amorphous In-Ga-Zn oxide (In:Ga:Zn = 2:1:3), O atom (bonded to 1 In and 3 Zn; 3.35 Å from the defect) at interstitial H (charge +1; as a hydroxyl; nearest metals In at 2.3 Å, Zn at 2.5 Å, In at 2.6 Å, Zn at 3.0 Å and In at 3.1 Å) by LAK on r2SCAN geometries (remark: such values missed their lab check; a learned potential made the glass) => ¹⁷O quadrupolar coupling constant C_Q -2.14 MHz